Calculated properties

## the 180° domain wall on (110) in polar orthorhombic (Pca21) HfO2, with the tetragonal pattern kept and the polar layers in register
r2SCAN+rVV10 results
average length of the bonds formed by Hf within a ferroelectric domain: 2.143 Å
mean bond distance around Hf atoms at the domain wall: 2.169 Å
average bond distance around Hf in the transition state of domain-wall migration: 2.187 Å